{"formula": "first transition structure in the reaction where H3PO4 cleaves the Si–N bond of Si(OH)3–NH2 (a molecular model of silicon nitride) in water", "case": "no further explicit waters, etchant at 1 mol/L, associative path; at this point: Si-O forms", "xc": "ωB97M-V/SMD//B3LYP-D4", "Wiberg bond index (WBI) for the Si-N bond to the departing group": 0.56, "intrinsic atomic orbital partial charge on the central silicon atom [e]": 1.93, "q_IAO(leaving N) [e]": -0.79, "WBI(Si–O, forming)": 0.04}
{"formula": "second intermediate formed when the Si–N bond of the SiCN cluster model SiF3–N(CH3)SiH3 is cleaved by acid hydrolysis with H3O⁺ in water", "case": "3 further explicit waters, etchant at 1 mol/L, associative path; at this point: adduct", "xc": "ωB97M-V/SMD//B3LYP-D4", "Wiberg bond index (WBI) for the Si-N bond to the departing group": 0.54, "intrinsic atomic orbital partial charge on the central silicon atom [e]": 2.01, "q_IAO(leaving N) [e]": -0.81, "Si-O Wiberg bond order (new bond)": 0.63}
{"formula": "intermediate in the aqueous cleavage of the Si-N bond of Si(NH2)3-NH2 (a cluster model of silicon nitride) by water", "case": "1 further explicit water, in pure water, associative path; at this point: adduct", "xc": "ωB97M-V/SMD//B3LYP-D4", "Wiberg bond index (WBI) for the Si-N bond to the departing group": 0.34, "intrinsic atomic orbital partial charge on the central silicon atom [e]": 1.72, "q_IAO(leaving N) [e]": -0.77, "Si-O Wiberg bond order (new bond)": 0.60}
{"formula": "second intermediate in the aqueous cleavage of the Si-N bond of Si(CH3)2(NH2)-NHSiH3 (a cluster model of SiCN) by HF with HCl", "case": "3 further explicit waters, etchant at 1 mol/L, its parts already together, associative path; at this point: adduct", "xc": "ωB97M-V/SMD//B3LYP-D4", "Wiberg bond index (WBI) for the Si-N bond to the departing group": 0.46, "intrinsic atomic orbital partial charge on the central silicon atom [e]": 1.64, "q_IAO(leaving N) [e]": -0.94, "Si-F Wiberg bond order (new bond)": 0.57}
{"formula": "sixth intermediate in the aqueous cleavage of the Si-N bond of Si(NH2)3-NHSi(OH)3 (a cluster model of silicon nitride) by HF with H3O⁺", "case": "3 further explicit waters, etchant at 1 mol/L, its parts already together, associative path; at this point: adduct", "xc": "ωB97M-V/SMD//B3LYP-D4", "Wiberg bond index (WBI) for the Si-N bond to the departing group": 0.45}
{"formula": "transition state 2 of the SiF3-NHSi(CH3)3 + OH⁻ reaction in aqueous solution (Si–N scission, cluster model of SiCN)", "case": "3 further explicit waters, etchant at 1 mol/L, associative path; at this point: H transfer", "xc": "ωB97M-V/SMD//B3LYP-D4", "Wiberg bond index (WBI) for the Si-N bond to the departing group": 0.58, "intrinsic atomic orbital partial charge on the central silicon atom [e]": 1.97, "q_IAO(leaving N) [e]": -1.02}
{"formula": "the fourth intermediate in the aqueous cleavage of the Si-N bond of Si(NHSiH3)(NH2)2-NH2 (a cluster model of silicon nitride) by two HF", "case": "3 further explicit waters, etchant at 1 mol/L, its parts already together, associative path; at this point: adduct", "xc": "ωB97M-V/SMD//B3LYP-D4", "Wiberg bond index (WBI) for the Si-N bond to the departing group": 0.66, "intrinsic atomic orbital partial charge on the central silicon atom [e]": 1.76, "q_IAO(leaving N) [e]": -0.99}
{"formula": "third reaction intermediate for H3PO4-induced rupture of the Si-N bond in a SiF3-NHSiH3 cluster representing silicon nitride, in aqueous solution", "case": "6 further explicit waters, etchant at 1 mol/L, associative path; at this point: adduct", "xc": "ωB97M-V/SMD//B3LYP-D4", "Wiberg bond index (WBI) for the Si-N bond to the departing group": 0.44, "intrinsic atomic orbital partial charge on the central silicon atom [e]": 1.94, "q_IAO(leaving N) [e]": -0.93}
{"formula": "second intermediate in the aqueous cleavage of the Si-N bond of Si(NH2)2(OH)-N(SiH3)2 (a cluster model of silicon nitride) by HF with HCl", "case": "3 further explicit waters, etchant at 1 mol/L, its parts already together, associative path; at this point: adduct", "xc": "ωB97M-V/SMD//B3LYP-D4", "Wiberg bond index (WBI) for the Si-N bond to the departing group": 0.69, "intrinsic atomic orbital partial charge on the central silicon atom [e]": 1.84, "q_IAO(leaving N) [e]": -1.35, "Si-F Wiberg bond order (new bond)": 0.58}
{"formula": "first transition state of the Si-N bond-breaking wet-etch reaction of Si(NH2)2F-N(SiH3)2 (SiN_x cluster model) with aqueous H2PO4⁻", "case": "3 further explicit waters, etchant at 1 mol/L, associative path; at this point: Si-O forms and H transfer", "xc": "ωB97M-V/SMD//B3LYP-D4", "Wiberg bond index (WBI) for the Si-N bond to the departing group": 0.76, "intrinsic atomic orbital partial charge on the central silicon atom [e]": 1.81, "q_IAO(leaving N) [e]": -1.32, "WBI(Si–O, forming)": 0.17}
{"formula": "third transition state in the aqueous cleavage of the Si-N bond of Si(OH)2F-NHSiH3 (a cluster model of silicon nitride) by HO2⁻ (keeping its O-O bond)", "case": "3 further explicit waters, etchant at 1 mol/L, associative path; at this point: Si-N breaks", "xc": "ωB97M-V/SMD//B3LYP-D4", "Wiberg bond index (WBI) for the Si-N bond to the departing group": 0.20, "intrinsic atomic orbital partial charge on the central silicon atom [e]": 1.93, "q_IAO(leaving N) [e]": -0.98}
{"formula": "first intermediate in the aqueous cleavage of the Si-N bond of Si(OH)F2-NHSiH3 (a cluster model of silicon nitride) by HO2⁻ (keeping its O-O bond)", "case": "3 further explicit waters, etchant at 1 mol/L, associative path; at this point: adduct", "xc": "ωB97M-V/SMD//B3LYP-D4", "Wiberg bond index (WBI) for the Si-N bond to the departing group": 0.71, "intrinsic atomic orbital partial charge on the central silicon atom [e]": 1.90, "q_IAO(leaving N) [e]": -1.18}